{"formula": "Cs3YBi2S6", "sg": "C2/m, #12", "xc": "r²SCAN+rVV10", "EFG tensor eigenvalue V_zz for Y [×10²¹ V/m²]": 2.67, "yttrium electric field gradient (EFG) asymmetry parameter": 0.07, "EFG tensor eigenvalue V_zz for Bi [×10²¹ V/m²]": -0.80, "bismuth electric field gradient (EFG) asymmetry parameter": 0.13, "Bi NQCC (absolute value) [MHz]": 8.20, "highest nuclear quadrupole resonance frequency of bismuth [MHz]": 1.36}
{"formula": "La2CuMnO6", "sg": "C2/m", "xc": "r²SCAN+U shifted to the HSE06 gap", "principal refractive index at 589 nm (46° from a)": 2.38, "refractive index along the b axis at 589 nm": 2.42, "refractive index at 589 nm at 12° to the c axis": 2.47}
{"formula": "TbNiGe3", "sg": "Cmmm, #65", "xc": "r²SCAN", "elastic constant C44 [GPa]": 59.2, "elastic constant C55 [GPa]": 61.7, "elastic constant C66 [GPa]": 77.2}
{"formula": "YGe", "sg": "Cmcm, #63", "xc": "r²SCAN", "net magnetic moment μ [Bohr magnetons per atom]": 0.0}
{"formula": "KSb2(PO4)(SO4)2", "sg": "P-1, #2", "xc": "r²SCAN shifted to the HSE06 gap", "photon energy hν at the 1 per micron onset of direct absorption [eV]": 5.67, "calculated absorption onset relative to the band gap [eV]": 0.05, "photon energy hν at the 10 per micron onset of direct absorption [eV]": 5.71, "optical absorption coefficient for vertical transitions at a wavelength of 589 nm [per μm]": 0.00, "ideal solar conversion efficiency of a 0.5 micron thick PV cell without phonon-assisted absorption [%]": 0.0}
{"formula": "Mg2Co5GaSi2", "sg": "P4/mbm, #127", "xc": "r²SCAN", "ρ × λ (worst axis) [×10⁻¹⁶ Ω m²]": 49.2}
{"formula": "C6H11Cl5OZr", "sg": "P-1, #2", "xc": "r²SCAN + SOC", "bandgap (r2SCAN, SOC included) [eV]": 3.79}
{"formula": "α-LAH", "xc": "r²SCAN shifted to the HSE06 gap", "principal refractive index at 589 nm (46° from a)": 1.69, "refractive index along the b axis at 589 nm": 1.71, "refractive index at 589 nm at 23° to the c axis": 1.71}
{"formula": "Sr4PdPt3", "sg": "Pmm2, #25", "xc": "r²SCAN", "ρ × λ (worst axis) [×10⁻¹⁶ Ω m²]": 250}
{"formula": "Pd8AgGa2", "sg": "C2/m, #12", "xc": "r²SCAN", "closest Pd–Ga contact distance [angstrom]": 2.55, "nearest-neighbour Pd–Pd distance [angstrom]": 2.70, "closest Pd–Ag contact distance [angstrom]": 2.80}
{"formula": "Cu3MnO6", "sg": "P2_1/c, #14", "xc": "r²SCAN+U", "closest Cu–O contact distance [angstrom]": 1.83, "closest Mn–O contact distance [angstrom]": 1.85}
{"formula": "LiUI4Br2", "sg": "C2/m", "xc": "r²SCAN+rVV10", "absolute value of the spin moment μ_S at the U site (SOC included) [μB]": 1.19}